Co substituting for Al at the Σ5 (310)[001] symmetric tilt grain boundary in L12 Al3Sc (one solute atom per 1.06 nm²) was studied in PBEsol (remark: not checked against measurements), where its solute binding energy at the most stable site relative to a substitutional site in bulk Al3Sc, negative if bound equals -1.43 eV.